* TiPdSi2 (space group P21/m): PW91 (remark: doubtful: it includes the strain energy of another functional's geometry) formation energy -0.46 eV per atom
* CoNiCuSn (space group P21/m): MACE-MPA-0 (machine-learned potential) formation energy -0.01 eV per atom
* TiSnS2Se2 (space group P2/m), 2D sheet, 1 layer: PET-OMAD-S (machine-learned potential) (remark: doubtful: it includes the strain energy of another functional's geometry) formation energy -0.75 eV per atom
* W3MoSe8 (space group Pm): r2SCAN (remark: doubtful: it includes the strain energy of another functional's geometry) formation energy -0.54 eV per atom
* indium(II) selenide (InSe) (space group R3m): PBEsol+D3(BJ) (remark: doubtful: it includes the strain energy of another functional's geometry) formation energy -0.42 eV per atom; vs experiment: formation enthalpy = -118 kJ/mol, or -0.6115 eV/atom (rhombohedral, 298 K)
* Hf2ZrSSe5 (space group Cm): PET-OMat-S (machine-learned potential) (remark: doubtful: it includes the strain energy of another functional's geometry) formation energy -1.37 eV per atom
* NaBaPdH3 (space group P63/mmc): WC formation energy -0.45 eV per atom
* Bi2ZnS4 (space group I-42d): PBE+D3(BJ) (remark: doubtful: it includes the strain energy of another functional's geometry) formation energy -0.51 eV per atom